According to HSE, an As dangling bond (backed by one Al, one Ga and one In) with added F near the interface of Al2O3 on As-terminated In0.5Ga0.5As(001) (0.8 Å into the In0.5Ga0.5As from interface 2, the lower As-terminated (001) face of In0.5Ga0.5As against Al2O3) (remark: one site in one model; one charge is only metastable; a lower structure may be missing; the passivant doesn't stay bonded at the defect; the defect moves or rebonds away from this site; a nearby site is lower; a lower state of another sort isn't counted; this method missed its lab check) has a 0/-1 CTL relative to the In0.5Ga0.5As VBM of -0.60 eV.